Computed values

## La2NiGa3 (Cm)
r2SCAN results
partial DOS of La 5d states at EF per eV and La atom: 0.71
partial DOS of La 4f states at EF per eV and La atom: 0.090
partial DOS of Ni 3d states at EF per eV and Ni atom: 0.71
partial DOS of Ga 4s states at EF per eV and Ga atom: 0.038
partial DOS of Ga 4p states at EF per eV and Ga atom: 0.45

## Sr3Zn4 (Immm)
r2SCAN results
partial DOS of Sr 4d states at EF per eV and Sr atom: 1.16
partial DOS of Zn 3d states at EF per eV and Zn atom: 0.006

## LaYMgZn (P4mm)
r2SCAN results
partial DOS of La 5d states at EF per eV and La atom: 1.43
partial DOS of La 4f states at EF per eV and La atom: 0.12
partial DOS of Y 4d states at EF per eV and Y atom: 1.31
partial DOS of Zn 3d states at EF per eV and Zn atom: 0.022

## Fe13Co3 (P4/mmm)
r2SCAN results
partial DOS of Fe 3d states at EF per eV and Fe atom: 0.42
partial DOS of Co 3d states at EF per eV and Co atom: 0.23

## Zr4Zn3 (I4/mmm)
r2SCAN results
partial DOS of Zr 4d states at EF per eV and Zr atom: 1.04
partial DOS of Zn 3d states at EF per eV and Zn atom: 0.012

## La2CoAu (R-3m)
r2SCAN results
partial DOS of La 5d states at EF per eV and La atom: 0.44
partial DOS of La 4f states at EF per eV and La atom: 0.051
partial DOS of Co 3d states at EF per eV and Co atom: 0.19
partial DOS of Au 5d states at EF per eV and Au atom: 0.025

## MnInSn2Se4 (P2/m)
r²SCAN+rVV10 results
partial DOS of Mn 3d states at EF per eV and Mn atom: 0.086
partial DOS of In 5s states at EF per eV and In atom: 0.56
partial DOS of In 5p states at EF per eV and In atom: 0.070
partial DOS of Sn 5s states at EF per eV and Sn atom: 0.040
partial DOS of Sn 5p states at EF per eV and Sn atom: 0.20
partial DOS of Se 4p states at EF per eV and Se atom: 0.15

## GaSn4Se6 (Cc)
r²SCAN+rVV10 results
partial DOS of Ga 4s states at EF per eV and Ga atom: 0.009
partial DOS of Ga 4p states at EF per eV and Ga atom: 0.030
partial DOS of Sn 5s states at EF per eV and Sn atom: 0.095
partial DOS of Sn 5p states at EF per eV and Sn atom: 0.052
partial DOS of Se 4p states at EF per eV and Se atom: 0.13

## Y2Ga12Al (P4/nbm)
r2SCAN results
partial DOS of Y 4d states at EF per eV and Y atom: 0.25
partial DOS of Ga 4s states at EF per eV and Ga atom: 0.044
partial DOS of Ga 4p states at EF per eV and Ga atom: 0.11
partial DOS of Al 3p states at EF per eV and Al atom: 0.080

## Ni21InB20 (Pm-3m)
r2SCAN results
partial DOS of Ni 3d states at EF per eV and Ni atom: 0.58
partial DOS of In 5s states at EF per eV and In atom: 0.17
partial DOS of In 5p states at EF per eV and In atom: 0.032
partial DOS of B 2p states at EF per eV and B atom: 0.19

## Ti4NbRu3 (Pmmm)
r2SCAN results
partial DOS of Ti 3d states at EF per eV and Ti atom: 0.63
partial DOS of Nb 4d states at EF per eV and Nb atom: 1.45
partial DOS of Ru 4d states at EF per eV and Ru atom: 0.29

## Co3Ir (P-6m2)
r2SCAN results
partial DOS of Co 3d states at EF per eV and Co atom: 0.74
partial DOS of Ir 5d states at EF per eV and Ir atom: 0.72